transition-state theory on rev-vdW-DF2//r2SCAN+rVV10 predicts that the reaction Mo(NMe2)4 → Mo(NMe2)3* + NMe2* (Mo(NMe2)4 = tetrakis(dimethylamido)molybdenum) on amorphous HfO2 with 6.7 OH/nm² (lateral cell area 1.19 nm², under 10 Pa of gas) (remark: this method missed its lab check on sticking probabilities; a lower path may exist; a spin crossing wasn't calculated; a structure isn't fully relaxed; crowded by its periodic images; one patch of a glass that a learned potential made; other bonds change too; the path was followed in a higher electronic state; the product can fall back, so it assumes a further step that takes 1 s; with estimated vibrations) has a log10 of the net rate per site in s⁻¹ at 150 °C, ignoring competing reactions of -21.7, a log10 of the net rate per site in s⁻¹ at 250 °C, ignoring competing reactions of -21.2, a log10 of the net rate per site in s⁻¹ at 350 °C, ignoring competing reactions of -20.9 and a log10 of the net rate per site in s⁻¹ at 450 °C, ignoring competing reactions of -20.7.
transition-state theory on HSE06-D3(BJ)//r2SCAN+rVV10 predicts that the reaction O-[C10H23Si]* + HfCp(NMe2)3 → O-Hf(C5H5)(NMe2)2* + [C10H23Si]NMe2 (HfCp(NMe2)3 = (cyclopentadienyl)tris(dimethylamido)hafnium) at a full inhibitor layer of (dimethylamino)dimethyl(octyl)silane (bound by SiMe2(nOct)(NMe2) + H* → SiC10H23* + C2H7N; 2.8 per nm²) on amorphous SiO2 with 4.1 OH per nm² (1.45 nm² cell, gas at 10 Pa) (remark: not checked against measurements; a higher saddle may lie on the way; a spectator ligand has slipped on or left its metal; an unconfirmed saddle; one patch of a glass that a learned potential made; the separated products may be too high; the slab has a lower form; with estimated vibrations) has a log10 of the net rate per site in s⁻¹ at 150 °C, ignoring competing reactions of -40.6, a log10 of the net rate per site in s⁻¹ at 250 °C, ignoring competing reactions of -33.8 and a log10 of the net rate per site in s⁻¹ at 350 °C, ignoring competing reactions of -29.2.
transition-state theory on r2SCAN+rVV10 predicts that the reaction [C2H5O]* + MoF6 → F* + [C2H5O]MoF5 at a full inhibitor layer of ethanol (bound by EtOH → C2H5O* + ½ H2; 6.7 per nm²) on clean (110) facet of W (lateral cell area 1.48 nm², under 10 Pa of gas) (remark: not checked against measurements; from a constrained structure, not a true saddle; the adsorbed precursor is ionized, so this holds only at about one per cell; the top may be a constrained point on the way into the layer; with estimated vibrations) has a log10 of the net rate per site in s⁻¹ at 250 °C, ignoring competing reactions of 0.1, a log10 of the net rate per site in s⁻¹ at 400 °C, ignoring competing reactions of 2.8 and a log10 of the net rate per site in s⁻¹ at 550 °C, ignoring competing reactions of 3.7.